{"compound": "hydroxylated bixbyite In2O3(111), with 3.4 bridging OH per nm²", "system": "surface In atom (bonded to 5 O, and to N of the adsorbate; 1.1 Å below the adsorbate-free surface's top heavy atom; one of 2 alike) beside the adsorbed product of the step O-H* + Sn(NMe2)4 → O-Sn(NMe2)3* + HNMe2, coverage 0.56 per nm²", "method": "r2SCAN on r2SCAN+rVV10 geometries", "remark": "the product may have lower forms", "ground-state q_Bader(In) [e]": 1.90, "Bader charge on In in the core-hole state, including the charge of the hole [e]": 2.31, "full span of initial-state In 3d5/2 XPS shifts within the set of like atoms (highest − lowest) [eV]": 0.13}